DFT results

Crystal & Case & Method & Remark & O 1s core ionization energy (relative to the vacuum level of the surface with no adsorbate, calibrated using one experimental peak) [eV] & ΔE$_{B}$(O 1s) relative to the substrate line [eV] \\
\hline
hydroxylated monoclinic HfO2(001), with 7.6 bridging OH per nm² & surface O atom (bonded to 2 Hf, and to Al of the adsorbate; 0.2 Å below the adsorbate-free surface's top heavy atom) beside intact adsorbed AlCl3, coverage 0.95 per nm² & HSE06 ΔSCF on r²SCAN+rVV10 geometries & its lab check passed, but had no case like this; at best metastable, as a reacted form is lower & 535.75 & 0.44 \\